Simulation summary

Calculations on surface-fluorinated rutile SnO₂(110) with F in terminal (4.7 nm⁻²) and bridging (4.7 nm⁻²) sites, plus 2 F in place of each of 3.1 O atoms per nm² (1.29 nm² supercell) with r2SCAN+rVV10 (remark: a rebuilt layer, which a real surface needn't reach; from a provisional projection; sensitive to the slab's thickness) yield a mean F-Sn ICOHP (added F bonded to 2 Sn, with at least one of those over 0.6 Å above it) of -3.80 eV and a mean F-Sn bond order ICOBI (added F bonded to 2 Sn, with at least one of those over 0.6 Å above it) of 0.33.